Computed values

With RPBE on r2SCAN+rVV10 geometries, we obtain for a ferroelectric Pca2_1 Hf0.5Zr0.5O2(001) film sandwiched between O-terminated IrO2(100) electrodes under short-circuit conditions (8 cation planes thick, ordered alloy, rutile IrO2 strained to fit the film, abrupt single-domain model, polarization counted from cubic fluorite, with 1/2 O added for each outermost cation at its top interface, polarized toward the top interface) (remark: not checked against measurements; an electrode reconstructed; the reference film became distorted at an interface) a change in electron barrier height at the top interface relative to the stoichiometric interface of 2.48 eV.
Calculations on a wurtzite AlN(0001) capacitor with short-circuited Pt(111) electrodes (8 cation planes thick, fcc Pt strained to fit the film, abrupt single-domain model, with 1 N removed and 1 O added for each outermost cation at its top interface, polarized away from the top interface) with r2SCAN+rVV10 (remark: not checked against measurements; an electrode reconstructed; an electrode reconstructed in the reference capacitor) yield a change in electron barrier height at the top interface relative to the stoichiometric interface of -0.70 eV.
Calculations on a shorted PbTiO3-based FeCAP (P4mm phase, (001) orientation) with Pt(001) electrodes (17 cation planes thick, ending in TiO2, fcc Pt strained to fit the film, abrupt single-domain model, with Al in place of all the outermost cations at its top interface, polarized toward the top interface, reached by spontaneous reversal from the opposite polarity) with LDA on r2SCAN+rVV10 geometries (remark: not checked against measurements; carriers spilled into the film in r2SCAN+rVV10, so barriers and fields reflect a pinned band edge, not the interface) yield a shift of the top interface's electron barrier from the stoichiometric interface's (with the stoichiometric capacitor polarized the opposite way) of -0.74 eV.
With TASK on r2SCAN+rVV10 geometries, we obtain for a slab of hexagonal wurtzite AlN(0001) in contact on both sides with the (0001) surface of short-circuited ruthenium electrodes (8 cation planes thick, hcp Ru strained to fit the film, abrupt single-domain model, with 1 N added for each outermost cation at its top interface, polarized away from the top interface) (remark: not checked against measurements; sensitive to the k-mesh in the reference capacitor) a change in electron barrier height at the top interface relative to the stoichiometric interface of 0.32 eV.
Calculations on a ferroelectric Pca2_1 Hf0.5Zr0.5O2(001) film sandwiched between Ta-terminated TaN(111) electrodes under short-circuit conditions (ordered alloy slab spanning 8 cation planes, NaCl-structure TaN constrained to the film's in-plane lattice, one domain, abrupt interfaces, 1/2 extra nitrogen per outermost cation at the top interface, P referenced to cubic fluorite and pointing at that interface) with TASK on r2SCAN+rVV10 geometries (remark: not checked against measurements; an electrode reconstructed; the film became distorted at an interface; an electrode reconstructed in the reference capacitor) yield a change in electron barrier height at the top interface relative to the stoichiometric interface of -0.88 eV.
Calculations on a shorted capacitor of polar (Pca21) Hf0.5Zr0.5O2 (001) between Ti-ended TiN(111) electrodes (8 cation planes thick, ordered alloy, rock-salt TiN strained to fit the film, single domain, polarization counted from cubic fluorite, with Si in place of all the outermost cations at its top interface, polarized away from the top interface) with LDA on r2SCAN+rVV10 geometries (remark: not checked against measurements; an interface reacted; the film became distorted at an interface; the reference film became distorted at an interface) yield a change in electron barrier height at the top interface relative to the stoichiometric interface of 0.58 eV.
Calculations on a shorted capacitor of polar (Pca21) ZrO2 (001) between Mo(110) electrodes (8 cation planes thick, bcc Mo strained to fit the film, abrupt single-domain model, polarization counted from cubic fluorite, with 1/2 H added for each outermost cation at its top interface, polarized away from the top interface) with TASK on r2SCAN+rVV10 geometries (remark: not checked against measurements) yield a change in electron barrier height at the top interface relative to the stoichiometric interface of 0.15 eV.
Calculations on a wurtzite Al0.67Sc0.33N(0001) capacitor with short-circuited Mo(110) electrodes (8 cation planes thick, ordered alloy with zigzag chains of the rarer cation, bcc Mo strained to fit the film, abrupt single-domain model, with 1/3 N removed for each outermost cation at its top interface, polarized toward the top interface) with LDA on r2SCAN+rVV10 geometries (remark: not checked against measurements) yield a change in electron barrier height at the top interface relative to the stoichiometric interface of -0.37 eV.
Calculations on a short-circuited metal-ferroelectric-metal capacitor with (001)-oriented Pca21 Hf0.5Zr0.5O2 and RuAl(110) electrodes (thickness 8 cation planes, ordered alloy, CsCl-structured RuAl at the film's in-plane lattice, abrupt single-domain model, polarization from the cubic fluorite reference, 1/2 H per outermost cation added at the top interface, P pointing down, away from the top interface) with PBEsol on r2SCAN+rVV10 geometries (remark: not checked against measurements) yield a change in electron barrier height at the top interface relative to the stoichiometric interface of -0.09 eV.
Calculations on the short-circuited W(110)/Pca2_1-Hf0.5Zr0.5O2(001)/W(110) heterostructure (bcc tungsten constrained to the film's in-plane cell, ordered alloy 8 cationic layers thick, one domain, sharp interfaces, 1/2 surplus oxygen per outer-layer cation on the top-electrode side, polarization defined against cubic fluorite and pointing to that side) with TASK on r2SCAN+rVV10 geometries (remark: not checked against measurements) yield a change in electron barrier height at the top interface relative to the stoichiometric interface of -0.61 eV.
With PBEsol on r2SCAN+rVV10 geometries, we obtain for the short-circuited Mo(110)/Pca2_1-Hf0.5Zr0.5O2(001)/Mo(110) heterostructure (8 cation planes thick, ordered alloy, bcc Mo strained to fit the film, abrupt single-domain model, polarization counted from cubic fluorite, with W in place of all the outermost cations and 1 O added for each outermost cation at its top interface, polarized toward the top interface) (remark: not checked against measurements) a change in electron barrier height at the top interface relative to the stoichiometric interface of 0.05 eV.
With RPBE on r2SCAN+rVV10 geometries, we obtain for a short-circuited thin-film capacitor of (001)-oriented P4mm PbTiO3 contacted by the RuO2 planes of two SrRuO3(001) electrodes (17 cation monolayers, PbO terminal planes, cubic perovskite SrRuO3 electrodes strained in-plane to the film, atomically sharp single-domain model, top-interface terminal cations all replaced by La, polarization directed away from the top interface) (remark: not checked against measurements; sensitive to spin; carriers spilled into the film in r2SCAN+rVV10, so barriers and fields reflect a pinned band edge, not the interface; a band edge is near the Fermi level in r2SCAN+rVV10, so carriers may spill into the film in the reference capacitor) a change in electron barrier height at the top interface relative to the stoichiometric interface of -0.54 eV.
Calculations on a shorted capacitor of wurtzite Al0.67Sc0.33N (0001) between Ti-ended TiN(111) electrodes (8 cation planes thick, ordered alloy with zigzag chains of the rarer cation, rock-salt TiN strained to fit the film, single domain, with Mg in place of all the outermost cations at its top interface, polarized toward the top interface) with LDA on r2SCAN+rVV10 geometries (remark: not checked against measurements; the electrode is strained by up to 5.6%; an interface reacted) yield a change in electron barrier height at the top interface relative to the stoichiometric interface of -0.60 eV.
Calculations on the short-circuited Mo(110)/Pca2_1-HfO2(001)/Mo(110) heterostructure (8 cation planes thick, bcc Mo strained to fit the film, abrupt single-domain model, polarization counted from cubic fluorite, with 1/2 N added for each outermost cation at its top interface, polarized away from the top interface) with LDA on r2SCAN+rVV10 geometries (remark: not checked against measurements) yield a change in electron barrier height at the top interface relative to the stoichiometric interface of 0.00 eV.
With TASK on r2SCAN+rVV10 geometries, we obtain for a shorted BaTiO3-based FeCAP (P4mm phase, (001) orientation) with Pt(001) electrodes (17 cation planes thick, ending in TiO2, fcc Pt strained to fit the film, abrupt single-domain model, with Hf in place of all the outermost cations at its top interface, polarized toward the top interface, reached by spontaneous reversal from the opposite polarity) (remark: not checked against measurements; carriers spilled into the film in r2SCAN+rVV10, so barriers and fields reflect a pinned band edge, not the interface in the reference capacitor) a shift of the top interface's electron barrier from the stoichiometric interface's (with the stoichiometric capacitor polarized the opposite way) of 0.34 eV.
Calculations on (0001)-oriented wurtzite AlN between short-circuited titanium-terminated TiN(111) electrodes (8 cation planes thick, rock-salt TiN strained to fit the film, abrupt single-domain model, with 1/3 N removed for each outermost cation at its top interface, polarized away from the top interface) with TASK on r2SCAN+rVV10 geometries (remark: not checked against measurements; sensitive to spin in the reference capacitor) yield a change in electron barrier height at the top interface relative to the stoichiometric interface of -0.91 eV.
With TASK on r2SCAN+rVV10 geometries, we obtain for a ferroelectric Pca2_1 Hf0.5Zr0.5O2(001) film sandwiched between O-terminated RuO2(100) electrodes under short-circuit conditions (8 cation planes thick, ordered alloy, rutile RuO2 strained to fit the film, abrupt single-domain model, polarization counted from cubic fluorite, with 1/2 O added and 1/2 H added for each outermost cation at its top interface, polarized toward the top interface) (remark: not checked against measurements; sensitive to spin; sensitive to spin in the reference capacitor; the reference film became distorted at an interface) a change in electron barrier height at the top interface relative to the stoichiometric interface of 1.91 eV.